Calculated properties

Within r2SCAN + T-matrix and Boltzmann transport, interstitial Li in monoclinic HfO2 (P21/c) (charge +1, no free-carrier scattering, 1e20 defects/cm³, averaged over directions) (remark: this method missed its lab check on dopants that give free carriers; the defect's scattering is probably a little low; the host's anharmonic force constants fit less well than usual) is found to have a phonon heat conductivity at a temperature of 200 K of 18.6 W m⁻¹ K⁻¹, a phonon heat conductivity at a temperature of 400 K of 8.91 W m⁻¹ K⁻¹ and a phonon heat conductivity at a temperature of 600 K of 6.07 W m⁻¹ K⁻¹. Within HSE06 (partly with r2SCAN force constants) + T-matrix and Boltzmann transport, a N_Si center in diamond cubic Si (charge state -1, off-center N, free-carrier scattering neglected, defect concentration 1×10²⁰ cm⁻³) (remark: the same calculation in r2SCAN missed its lab check on dopants that give free carriers; from a small supercell, whose images affect the defect strongly) is found to have a phonon heat conductivity at a temperature of 200 K of 104 W m⁻¹ K⁻¹, a phonon heat conductivity at a temperature of 400 K of 58.1 W m⁻¹ K⁻¹ and a phonon heat conductivity at a temperature of 600 K of 42.0 W m⁻¹ K⁻¹. Within PBEsol (partly with r2SCAN force constants) + T-matrix and Boltzmann transport, an Y_Ge center in Ge-I (charge state -1, off-center Y, free-carrier scattering neglected, defect concentration 1×10²⁰ cm⁻³) (remark: the same calculation in r2SCAN missed its lab check on dopants that give free carriers; from a small supercell, whose images affect the defect strongly; the host's gap nearly or wholly closes in this functional; rough, as an atom is too loosely held to be harmonic; rough, as it relaxed to another structure than r2SCAN's; that move may be an artifact of one k-point; rough, as its distortion may be an artifact of one k-point) is found to have a phonon heat conductivity at a temperature of 200 K of 20.5 W m⁻¹ K⁻¹, a phonon heat conductivity at a temperature of 400 K of 13.3 W m⁻¹ K⁻¹ and a phonon heat conductivity at a temperature of 600 K of 10.0 W m⁻¹ K⁻¹. An Al_Zn center in wurtzite ZnO (P63mc) (+1 charge state, 1 × 10²⁰ defects per cm³, excluding scattering by free carriers, isotropic average) was studied in HSE06 (partly with r2SCAN force constants) + T-matrix and Boltzmann transport (remark: the same calculation in r2SCAN missed its lab check on dopants that give free carriers; the defect's scattering is probably a little low), where its phonon heat conductivity at a temperature of 200 K equals 72.8 W m⁻¹ K⁻¹, its phonon heat conductivity at a temperature of 400 K equals 32.5 W m⁻¹ K⁻¹ and its phonon heat conductivity at a temperature of 600 K equals 20.2 W m⁻¹ K⁻¹. As on Al's site in zinc-blende AlP (F-43m) (neutral, 1e20 defects/cm³) was studied in PBEsol (partly with r2SCAN force constants) + T-matrix and Boltzmann transport (remark: the same calculation in r2SCAN missed its lab check; from a small supercell, whose images affect the defect strongly), where its phonon heat conductivity at a temperature of 200 K equals 46.1 W m⁻¹ K⁻¹, its phonon heat conductivity at a temperature of 400 K equals 26.9 W m⁻¹ K⁻¹ and its phonon heat conductivity at a temperature of 600 K equals 19.2 W m⁻¹ K⁻¹. A Si_i center in wurtzite AlN (P63mc) (+2 charge state, 1 × 10²⁰ defects per cm³, excluding scattering by free carriers, isotropic average) was studied in HSE06 (partly with r2SCAN force constants) + T-matrix and Boltzmann transport (remark: the same calculation in r2SCAN missed its lab check on dopants that give free carriers; the defect's scattering is probably a little low; rough, as a distortion around the defect is nearly unstable), where its phonon heat conductivity at a temperature of 200 K equals 149 W m⁻¹ K⁻¹, its phonon heat conductivity at a temperature of 400 K equals 93.0 W m⁻¹ K⁻¹ and its phonon heat conductivity at a temperature of 600 K equals 69.4 W m⁻¹ K⁻¹. Within PBEsol (partly with r2SCAN force constants) + T-matrix and Boltzmann transport, interstitial Cu in zinc-blende InP (F-43m) (charge +1, no free-carrier scattering, 1e20 defects/cm³) (remark: the same calculation in r2SCAN missed its lab check on dopants that give free carriers; the defect's scattering is probably a little low; rough, as an atom is too loosely held to be harmonic) is found to have a phonon heat conductivity at a temperature of 200 K of 29.2 W m⁻¹ K⁻¹, a phonon heat conductivity at a temperature of 400 K of 16.8 W m⁻¹ K⁻¹ and a phonon heat conductivity at a temperature of 600 K of 11.6 W m⁻¹ K⁻¹. Within PBEsol (partly with r2SCAN force constants) + T-matrix and Boltzmann transport, a Fe_i center in bixbyite In2O3 (charge state +3, 5 unpaired electrons, free-carrier scattering neglected, defect concentration 1 × 10²⁰ cm⁻³) (remark: the same calculation in r2SCAN missed its lab check on dopants that give free carriers; the defect's scattering is probably a little low; leaves out scattering by the defect's spin or reorientation; rough, as an atom is too loosely held to be harmonic) is found to have a phonon heat conductivity at a temperature of 200 K of 7.33 W m⁻¹ K⁻¹, a phonon heat conductivity at a temperature of 400 K of 5.00 W m⁻¹ K⁻¹ and a phonon heat conductivity at a temperature of 600 K of 3.95 W m⁻¹ K⁻¹. A La_Zn center in GaInZnO4 (R3m) (ordered host, defect charge +1, defect density 1E20/cm³, carrier scattering of phonons omitted, direction-averaged) was studied in r2SCAN + T-matrix and Boltzmann transport (remark: this method missed its lab check on dopants that give free carriers; the defect's scattering is probably a little low; the real, disordered material conducts heat much less well), where its phonon heat conductivity at a temperature of 200 K equals 21.1 W m⁻¹ K⁻¹, its phonon heat conductivity at a temperature of 400 K equals 11.0 W m⁻¹ K⁻¹ and its phonon heat conductivity at a temperature of 600 K equals 7.70 W m⁻¹ K⁻¹. A P_Sb center in AlSb (F-43m) (charge state 0, 1×10²⁰ defects per cm³) was studied in r2SCAN + T-matrix and Boltzmann transport (remark: this method missed its lab check), where its phonon heat conductivity at a temperature of 200 K equals 43.2 W m⁻¹ K⁻¹, its phonon heat conductivity at a temperature of 400 K equals 24.1 W m⁻¹ K⁻¹ and its phonon heat conductivity at a temperature of 600 K equals 16.8 W m⁻¹ K⁻¹. A Ru_Ge center in zinc-blende GeSi (ordered model, charge q = 0, n_def = 1×10²⁰ cm⁻³) was studied in HSE06 (partly with r2SCAN force constants) + T-matrix and Boltzmann transport (remark: the same calculation in r2SCAN missed its lab check; from a small supercell, whose images affect the defect strongly; the real, disordered material conducts heat much less well), where its phonon heat conductivity at a temperature of 200 K equals 119 W m⁻¹ K⁻¹, its phonon heat conductivity at a temperature of 400 K equals 64.3 W m⁻¹ K⁻¹ and its phonon heat conductivity at a temperature of 600 K equals 45.6 W m⁻¹ K⁻¹. Within HSE06 (partly with r2SCAN force constants) + T-matrix and Boltzmann transport, a Zr_Si center in zinc-blende SiC (charge state 0, 1×10²⁰ defects per cm³) (remark: the same calculation in r2SCAN missed its lab check; may not be converged in the phonon mesh; from a small supercell, whose images affect the defect strongly) is found to have a phonon heat conductivity at a temperature of 200 K of 283 W m⁻¹ K⁻¹, a phonon heat conductivity at a temperature of 400 K of 172 W m⁻¹ K⁻¹ and a phonon heat conductivity at a temperature of 600 K of 125 W m⁻¹ K⁻¹.